crystal	symmetry	case	functional	binding energy from the Fermi level [eV]	binding energy shift [eV]	initial state part of the shift [eV]	screening part of the shift [eV]
FeCu2Al7	P4/mnc	Cu(2p) photoemission peak, reference: copper, in space group 225	DFT (r2SCAN)	934.04	1.34	1.47	-0.13